[r2SCAN on r2SCAN+rVV10 geometries] amorphous silicon oxycarbide with 9% C and no H (modelled as Si42C10O64), reaction Si-O + HBr → Si-Br + H-O of one molecule with one Si-O bond, at one 1.65 Å bond picked for a low transition state, with the attacked Si bonded to 3 O and 1 C, and the leaving O to 2 Si at an angle of 92° to the bond (remark: barely checked against measurements; the glass is a bond-switching model; probably about 0.2 eV too low, to judge by coupled cluster on molecules; the highest of 2 saddles): E(TS) − E(free molecule) − E(empty glass) = 0.26 eV, barrier height from the molecule's lowest-energy configuration adjacent to the bond = 0.51 eV
[rev-vdW-DF2 on r2SCAN+rVV10 geometries] amorphous SiO2 of ordinary density, built by bond switching, reaction Si-O + H2 → Si-H + H-O of one molecule with one Si-O bond, at one 1.61 Å bond picked as typical, with the attacked Si bonded to 4 O, and the leaving O to 2 Si at an angle of 146° to the bond (remark: barely checked against measurements; the glass is a bond-switching model; probably about 0.2 eV too low, to judge by coupled cluster on molecules): E(TS) − E(free molecule) − E(empty glass) = 2.46 eV, barrier height from the molecule's lowest-energy configuration adjacent to the bond = 2.33 eV